| Formula | Space group | Case | Method | Remark | Result |
|---|---|---|---|---|---|
| aqueous oxidation of the Si-Ge bond of SiH-Ge at a corner of a ten-atom cage cut from silicon and capped with H, as on a (111) face, with Si elsewhere (a cluster model of SiGe) by peracetic acid | - | etchant conc. 1 M, single-step oxidation, 3 added explicit H₂O | LC-ωPBE-D3(BJ)/SMD//B3LYP-D4 | this method missed its lab check | Gibbs energy of the reactant complex relative to the separated reactants (25 °C) 20.8 kJ/mol; Gibbs energy of the transition state relative to the separated reactants (Si-O forms, Ge-O forms, Si-Ge breaks, O-O breaks and H transfer, 25 °C) 140.9 kJ/mol; Gibbs energy of the product complex relative to the separated reactants (25 °C) -372.5 kJ/mol |
| F-terminated α-Al$_{2}$O$_{3}$(0001) with a bridging F coverage of 15.3 nm⁻² | - | C atom (in CH2; bonded to 2 H, and to F and Al of the surface) of reacted CH2 (turned into CH2F (with F from the slab, on Al)), θ = 0.73 nm⁻² | PBEsol ΔSCF on r2SCAN+rVV10 geometries | its lab check passed, but had no case like this; other products may be lower | core-level C 1s binding energy (from the vacuum level of the adsorbate-free surface, calibrated to one measured line) 291.81 eV |
| Mo-site-doped 2H-MoS$_{2}$ (P63/mmc) with an atomic ratio Sn/(Mo + Sn) of 4.17% (7.7×10²⁰ cm⁻³) | - | 3D bulk layered phase, charge-neutral ordered dopants, undoped r2SCAN+rVV10 cell, mm2 dopant site, no spin-orbit | LAK on r2SCAN+rVV10 geometries | not checked against measurements; another form is close in energy, and other methods may prefer it | shift of the conduction band edge on doping (aligned at the host's cores) -0.008 eV; spectral weight kept by the conduction band edge 83 %; share of the conduction band edge on Sn 0.9 %; spin splitting of the conduction band edge (minority minus majority) 0.094 eV |
| bare (001) surface of C54-TiSi$_{2}$ | - | W atom (in Cl4W; bonded to 4 Cl, and to 2 Si and 2 Ti of the surface) of reacted WCl5 (split into Cl4W (on Si and Ti) and Cl (on Ti)), θ = 0.64 nm⁻² | PBEsol ΔSCF on r2SCAN+rVV10 geometries | its lab check passed, but had no case like this; the thin slab distorts; the surface is metastable, as it has a lower form; its calibration, in a metal, may not carry over; other products may be lower; about the mean of a spin-split line; less sure for a transition metal in a compound | core-level W 4f7/2 binding energy (from the Fermi level, calibrated to one measured line) 31.62 eV |
| bare Ta(110) surface | - | N atom (bonded to 2 C and Hf) of intact adsorbed HfCp(NMe2)3, θ = 0.81 nm⁻² | PBEsol ΔSCF on r2SCAN+rVV10 geometries | not checked against measurements; partly dissociated, with a bond stretched by over 18%; the hole is probably overscreened in this small cell; a charge-transfer final state, so the main line may lie higher | core-level N 1s binding-energy shift (relative to N bonded to 2 C and Hf in gaseous HfCp(NMe2)3, a mean over 3 such atoms, after adding the adsorbate-free surface's work function) 0.21 eV |
| cubic SrTiO3 (Pm-3m) with Ge on 12.5% of the Ti sites (2.1×10²¹ cm⁻³) | - | periodic array of neutral dopants, at the undoped r2SCAN lattice, no spin-orbit coupling | LAK on r2SCAN geometries | not checked against measurements | shift of the valence band edge on doping (aligned at the host's cores) 0.029 eV; spectral weight kept by the valence band edge 100 %; share of the valence band edge on Ge 0.0 %; shift of the conduction band edge on doping (aligned at the host's cores) 0.058 eV; spectral weight kept by the conduction band edge 68 %; share of the conduction band edge on Ge 0.0 % |
| NbSi$_{2}$ | P6$_{2}$22 | Cd replacing Nb (CdNb), rich limits from the elemental reference phases or the onset of spontaneous vacancy formation, neglecting secondary compound phases | optB86b-vdW on r2SCAN geometries | not checked against measurements | solution energy (Nb-rich, Cd from bulk Cd) 4.22 eV; solution energy (Si-rich, Cd from bulk Cd) 2.62 eV |
| amorphous indium gallium zinc oxide with an atomic ratio of In:Ga:Zn = 2:3:1 | - | O atom (bonded to 1 In and 2 Ga; 3.46 Å from the defect) at an O vacancy (charge +2; the missing O was bonded to 1 In and 2 Ga; nearest metals In at 2.0 Å, Ga at 2.3 Å, Ga at 2.5 Å, Ga at 3.5 Å and Ga at 3.7 Å) | r2SCAN meta-GGA | such values missed their lab check; a learned potential made the glass; includes a lasting rearrangement of the glass | quadrupole coupling C_Q of ¹⁷O 4.49 MHz; field-gradient asymmetry η 0.53 |